Calculated properties

CoRh<sub>2</sub>, (0001) thin film, around 13 Å thick, {111} surface in the parent cubic setting, substitutional Ir on the outermost Rh sites by r²SCAN → work function 5.6 eV
Au<sub>2</sub>Ge<sub>3</sub>Sr<sub>2</sub> in Cmcm, no. 63 by GGA-PBEsol → volume 22 Å³/atom
AgAuInY in F-43m, no. 216, (110) facet, 7.3-Å-thick slab by HSE → density of states within about 0.2 eV of the Fermi level 0.549 states/eV per atom
YAlSi in I41md, (110) surface, 7.2 Å film by r²SCAN → surface energy 1.2 J/m2
Sr5Nb2V2O15 in P3m1 by HSE (remark: doubtful: the cell and its end members may not have kept one structure) → energy of mixing from Sr5Nb4O15 and Sr5V4O15 in the P-3m1 structure 8.998 meV/atom
GeNiSc in Pnma, no. 62, (010) facet, 8.1-Å-thick slab by LDA (remark: doubtful: it includes the strain energy of another functional's geometry) → surface energy 2.1 J/m2
HfPdSb in Pnma, no. 62, (010) facet, 6.5-Å-thick slab by r²SCAN → density of states within about 0.2 eV of the Fermi level 0.431 states/eV per atom
Sc<sub>2</sub>Te<sub>3</sub> (scandium(III) telluride) in R-3, no. 148, (10-10) facet, 8.1-Å-thick slab by r²SCAN → electron affinity 4.6 eV
HfSSe, nanosheet by rev-vdW-DF2 → calculated band gap 0.9 eV
KPZn, (11-20) thin film, ≈10-Å-thick layer, indices in the ordered crystal's lattice basis by HSE → electron affinity 2.2 eV
La3CoAl3Sn2 in P-62m, (10-10) surface, 19.2 Å film by r²SCAN → density of states within about 0.2 eV of the Fermi level 0.530 states/eV per atom
AsI<sub>6</sub>MnTl in P312, no. 149, (11-20) facet, 3.7-Å-thick slab by GGA-PBEsol → surface energy 0.1 J/m2
MnTa<sub>2</sub> in I4/mmm, no. 139, (001) facet, 19.3-Å-thick slab by HSE (remark: doubtful: it includes the strain energy of another functional's geometry) → surface energy 3.4 J/m2
TaRu2In in Fm-3m, (110) surface, 6.7 Å film by GGA-PBEsol → work function 4.5 eV
Al<sub>2</sub>GaN<sub>2</sub>P in P3m1, no. 156 by GGA-PBEsol → volume 14 Å³/atom
CaMnP2O7 in P-1, N_{O} defect (site 7 of 7), 1 in 28 by GGA-PBEsol (remark: doubtful) → largest spin moment on one atom 4.336 μB
Rb<sub>2</sub>S<sub>4</sub>ScY in P-3m1, no. 164 by HISS → calculated band gap 3.5 eV
Fe<sub>2</sub>Ge<sub>2</sub>Yb in I4/mmm, no. 139, (100) facet, 3.9-Å-thick slab by HSE → work function 4.3 eV
Cr<sub>2</sub>GaN in R3m, no. 160, (11-20) facet, 4.2-Å-thick slab by r²SCAN (remark: doubtful) → work function 4.3 eV
Al<sub>4</sub>Cl<sub>4</sub>S<sub>3</sub>Se in P3m1, no. 156 by rev-vdW-DF2 → calculated band gap 3.6 eV
ordered Ge<sub>0.75</sub>Si<sub>0.25</sub> in P2<sub>1</sub>/m, no. 11 by PET-OMat-S+D3(BJ) (machine-learned potential) → volume 22 Å³/atom
KGeVCl6 in P312 by vdW-DF-C09 → largest spin moment on one atom 2.020 μB
Ag<sub>5</sub>Pt<sub>3</sub> in Cmmm, no. 65 by GGA-PBEsol → elastic Debye temperature 232.9 K
GeHgSe in P2<sub>1</sub>/m, no. 11, (100) facet, 3.9-Å-thick slab by HSE → calculated smallest direct gap 1.717 eV